First-principles data

With LAK on r2SCAN geometries, we obtain for a Ga atom (neighbours O at 1.89, 1.90, 1.91, 1.95 and 1.99 Å; nearest metal Ga at 2.85 Å; 4.05 Å from the defect) at an O vacancy (charge +1; the missing O was bonded to 3 Ga; nearest metals Ga at 1.7 Å, Ga at 1.7 Å, Ga at 2.5 Å, Ga at 3.1 Å and Ga at 3.1 Å) in a-Ga₂O₃ (remark: a learned potential made the glass; this form is never the stable one in HSE06) an atomic s spin population ρ_s in the PAW sphere of 0.003 electrons, a spin-up minus spin-down p occupancy of the atom's PAW sphere of 0.002 electrons and a d contribution to the atomic spin moment inside the PAW sphere of 0.001 electrons.

Calculations on the reaction Ru(EtCp)2 → C14H17Ru* + H* (by C-H scission; Ru(EtCp)2 = bis(ethylcyclopentadienyl)ruthenium) at a full inhibitor layer of 2,2,6,6-tetramethyl-3,5-heptanedione (enol) (bound by Hthd → C11H19O2* + ½ H2; 1.3 per nm²) on bare copper(111) (supercell area of 1.48 nm²) with r2SCAN+rVV10 (remark: not checked against measurements; the inhibitors move aside, over an unknown barrier) yield a TS energy relative to separated reactants of 0.72 eV, a ΔE‡ (from the adsorbed state) of 1.48 eV, a TS energy on the inhibited surface relative to that on the uninhibited surface, each at its best site of 0.76 eV and an energy change of reaction from isolated reactants to adsorbed products of -0.14 eV.

With scalar-relativistic r2SCAN, we obtain for a free pair of neutral rhodium and xenon atoms (sign convention: + for a positive Xe end, state: lowest found) an electric dipole moment μ(r = 2.4 Å) of -0.03 D and an electric dipole moment μ(r = 2.6 Å) of 0.31 D.

Calculations on an F atom (bonded to Zn and Ga of the surface) of reacted CF2 (split into CF (on Ga and O) and F (on Ga and Zn)) on clean a-InGaZnO₄ slab (adsorbate coverage of 0.86 per nm²) with r2SCAN+rVV10 (remark: one small patch, and a learned potential made the glass; other products may be lower) yield a d(F–Zn_surf) of 1.98 Å, a d(F–Ga_surf) of 2.07 Å and a Δz above the uppermost heavy atom of the adsorbate-free surface of -0.5 Å.